DFT results

Within r2SCAN, Au8Al2Ge (space group C2/m) is found to have an absorptive part of the interband relative permittivity at 3 eV of 8.2 and an absorptive part of the interband relative permittivity at 5 eV of 5.1.

Mg5In6 (space group C2/m) was studied in r2SCAN, where its absorptive part of the interband relative permittivity at 3 eV equals 5.8 and its absorptive part of the interband relative permittivity at 5 eV equals 1.2.

URh6Si4 (space group P-6m2) was studied in r2SCAN, where its absorptive part of the interband relative permittivity at 0.5 eV equals 38, its absorptive part of the interband relative permittivity at 0.75 eV equals 33, its absorptive part of the interband relative permittivity at 1 eV equals 33, its absorptive part of the interband relative permittivity at 1.25 eV equals 26, its absorptive part of the interband relative permittivity at 1.5 eV equals 25 and its absorptive part of the interband relative permittivity at 2 eV equals 25.

Within r2SCAN, AgAuZn5 (space group P4/mmm) is found to have an absorptive part of the interband relative permittivity at 3 eV of 7.2 and an absorptive part of the interband relative permittivity at 5 eV of 2.5.